Computed values

Calculations on trigonal MgN<sub>3</sub>ScZr(11-20) surface [#156] with r2SCAN yield a γ<sub>surf</sub> of 2.75 J m⁻².

Calculations on tetragonal Bi<sub>5</sub>LaMn<sub>2</sub>Sn [#129] with r2SCAN+rVV10 yield a computed band gap E<sub>g</sub> of 0.00 eV.

With r2SCAN+rVV10, we obtain for Rb2PtCr2Se4 [Fmmm] a magnetic moment per atom of 0.00 μB/atom.

With r2SCAN, we obtain for monoclinic C<sub>3</sub>Hf<sub>2</sub>Mo<sub>2</sub> [#12] a computed band gap E<sub>g</sub> of 0.00 eV.

Calculations on the (301) surface of Fr3RbPt2BiSb3 [Pm] with r2SCAN+rVV10 (remark: perhaps lowered by a distortion) yield a γ<sub>surf</sub> of 0.37 J m⁻².

With r2SCAN, we obtain for orthorhombic N<sub>4</sub>SiZr<sub>2</sub> [#51] an average volume per atom of 11.9 Å^3/atom.

Calculations on triclinic Cu<sub>2</sub>FeMnO<sub>4</sub> [#2] with r2SCAN+U yield a shear modulus of elasticity of 47 GPa and an elastic modulus of 126 GPa.

Calculations on hexagonal Ru<sub>7</sub>Ta [#187] with r2SCAN yield a shear modulus of elasticity of 162 GPa and an elastic modulus of 415 GPa.

Calculations on tetragonal Fe<sub>2</sub>GaMnN<sub>4</sub> [#121] with r2SCAN yield a magnetic moment per atom of 0.00 μB/atom.

Calculations on trigonal Cu<sub>3</sub>FeGaO<sub>9</sub>Rh<sub>3</sub> [#156] with r2SCAN+U, by a search for non-collinear orders yield a net moment μ<sub>net</sub> with unconstrained spin directions of 0.00 μB per formula unit.

Calculations on hexagonal F<sub>5</sub>MnSbSr<sub>3</sub> [#186] with r2SCAN+U yield a computed band gap E<sub>g</sub> of 1.25 eV.

With r2SCAN+rVV10, we obtain for trigonal Cs<sub>2</sub>O [#164] a formation energy per atom of -1.19 eV atom⁻¹. In the lab, Cs2O (R-3m) shows a formation enthalpy of -82.7 kcal/mol, or -1.2 eV/atom (298 K).

Calculations on Ca3TbAlTi3O12 [Ia-3] with B3LYP yield an average volume per atom of 13.0 Å^3/atom.

Calculations on trigonal Au<sub>6</sub>CoMg<sub>9</sub>Pd<sub>2</sub> [#162] with r2SCAN yield a density ρ of 9.18 g/cm^3, an energy relative to competing phases of 39 meV/atom, a cohesive energy (E<sub>coh</sub>) of 3.27 eV atom⁻¹ and a DOS at the Fermi level of 0.27 per eV per atom.

Calculations on monoclinic BiS<sub>3</sub>Y [#5] (no spin) with r2SCAN+rVV10 yield a formation energy per atom of -1.37 eV atom⁻¹.

Calculations on monoclinic CaN<sub>12</sub>NaNi<sub>2</sub>Ti<sub>8</sub> [#12] with PBEsol+DMFT at 600 K with a fixed double counting yield a magnetic-ion share of the DMFT DOS at the gap edge where that share is smaller (0 if gapless or if a wide band sets the gap) of 0.00 %.

With r2SCAN+rVV10, we obtain for orthorhombic Ge<sub>3</sub>N<sub>5</sub>Ti [#62] a magnetic moment per atom of 0.00 μB/atom.

With r2SCAN, we obtain for cubic Co<sub>6</sub>IrPd [#225] a site magnetic moment (max.) of 2.12 μ_B, a μ<sub>0M</sub> of 1.59 T, an unsigned degree of spin polarisation at E<sub>F</sub> of 57 % and an energy by which FM order is favored over the best competing order of 148 meV per magnetic atom.

Calculations on Fe2(P2O7)Cl2 [P-3] with r2SCAN+U yield a computed band gap E<sub>g</sub> of 3.01 eV.

With r2SCAN, we obtain for orthorhombic Fe<sub>2</sub>MgNi<sub>3</sub>Sb<sub>3</sub> [#44] (remark: the magnetic order is undecided) a magnetic moment per atom of 0.95 μB/atom.

Calculations on tetragonal MnMo<sub>2</sub>Y [#129] with r2SCAN yield a density ρ of 7.50 g/cm^3, an energy relative to competing phases of 213 meV/atom, a cohesive energy (E<sub>coh</sub>) of 4.47 eV atom⁻¹ and a DOS at the Fermi level of 0.99 per eV per atom.

Calculations on cubic As<sub>6</sub>Ge<sub>5</sub>PoZn<sub>4</sub> [#216] with r2SCAN yield a density ρ of 5.63 g/cm^3, an energy relative to competing phases of 62 meV/atom, a cohesive energy (E<sub>coh</sub>) of 2.94 eV atom⁻¹ and a DOS at the Fermi level of 0.06 per eV per atom.

With AFQMC on cohesion (with the RPA's size correction), we obtain for CuAl3As2Se2 [P-4m2] an E<sub>coh</sub> (AFQMC) of 3.90 eV atom⁻¹ and a relative correlation contribution to the cohesive energy of 40 %.

Calculations on tetragonal O<sub>4</sub>PY [#115] with DD-r2SCANH with spin-orbit coupling yield a computed band gap E<sub>g</sub> of 8.29 eV. Experiment gives O4PY (I41/amd) a band gap of 8.1 eV.

Calculations on triclinic CoCu<sub>4</sub>F<sub>21</sub>Li<sub>3</sub>Na<sub>3</sub> [#1] with r2SCAN+U yield a density ρ of 3.30 g/cm^3 and an energy relative to competing phases of 26 meV/atom.

With r2SCAN+U, we obtain for orthorhombic MoNbO<sub>4</sub> [#65] a density ρ of 5.85 g/cm^3 and an energy relative to competing phases of 15 meV/atom.

Calculations on hexagonal Li<sub>2</sub>Mo<sub>3</sub>N<sub>6</sub>V [#193] with r2SCAN yield a density ρ of 6.64 g/cm^3, an energy relative to competing phases of -70 meV/atom, a cohesive energy (E<sub>coh</sub>) of 5.40 eV atom⁻¹ and a DOS at the Fermi level of 0.05 per eV per atom.

With B3LYP, we obtain for tetragonal AlKLa<sub>4</sub>O<sub>12</sub>Ti<sub>2</sub> [#123] a magnetic moment per atom of 0.00 μB/atom.

With r2SCAN+U, we obtain for Ag2NiCl6 [C2/m] an average volume per atom of 24.1 Å^3/atom.

Calculations on tetragonal N<sub>4</sub>OTi<sub>4</sub> [#87] with the RPA on the bulk modulus (on r2SCAN's orbitals) yield a RPA bulk modulus of 247 GPa.

With r2SCAN+rVV10, we obtain for monoclinic La<sub>2</sub>Te<sub>5</sub>V [#11] a density ρ of 6.50 g/cm^3, an energy relative to competing phases of 62 meV/atom and a cohesive energy (E<sub>coh</sub>) of 4.57 eV atom⁻¹.

With r2SCAN+U+rVV10, we obtain for MgSbO(PO4) [P-1] an average volume per atom of 11.9 Å^3/atom.